Task: estimate the ωB97M-V/SMD//B3LYP-D4 result for the second intermediate in the aqueous cleavage of the Sn-N bond of SnF3-NHSn(OH)3 (a cluster model of the oxidised surface of a nitride of Sn) by HF2⁻ (3 further explicit waters, etchant at 1 mol/L, a path on which the metal first binds the new group; at this point: with the bond whole and a new group other than water on the metal).
Answer: Wiberg bond order (WBO) of the tin–nitrogen bond to the leaving group 0.51, IAO partial charge of the central Sn 2.10 e and IAO charge on the leaving N -0.96 e